Calculated properties

PET-OMat-S (machine-learned potential) gives a neutral Cd vacancy in a sheet of CdCl2 (36-site supercell, μ_Cd at the Cd-rich limit) a formation energy of 5.1 eV.
DFT-r2SCAN gives a neutral As vacancy in SrNi2As2 in I4/mmm (under +3% of biaxial strain in the (001) plane (on the ordered crystal's own axes), 25-atom cell, from the pure elements) (remark: doubtful: it includes the strain energy of another functional's geometry) a formation energy of 1.6 eV.
DFT-r2SCAN predicts that a neutral S vacancy (site 1 of 2) in In3GaS6 in R3 (30-atom simulation cell, with respect to the elemental phases) (remark: doubtful: it includes the strain energy of another functional's geometry) has a formation energy of 1.7 eV.
DFT-PBEsol predicts that a neutral B vacancy (next to 2 B, 3 Co, 2 Fe and 2 Ni) in FeCo2NiB4 in Amm2 (24-atom simulation cell, with respect to the elemental phases) has a formation energy of 1.4 eV.
AM05 predicts that neutral H at an interstitial site in 2H-WSe2 (24-site supercell, μ_Se at the Se-rich limit) (remark: doubtful: it includes the strain energy of another functional's geometry) has a formation energy of 1.1 eV.
RPBE predicts that a neutral Zn interstitial in Be3ZnO3Se in Pm (32-atom cell, from the pure elements) (remark: doubtful: it includes the strain energy of another functional's geometry) has a formation energy of 2.9 eV.
DFT-PBE predicts that a neutral Sb vacancy (site 2 of 2) in In2PSb in P3m1 (32-atom cell, from the pure elements) (remark: doubtful) has a formation energy of 1.5 eV.
DFT-PBE predicts that a neutral N vacancy (next to 2 Nb and 4 Ta) in TaNbN2 in Pmm2 (32-atom cell, from the pure elements) has a formation energy of 4.5 eV.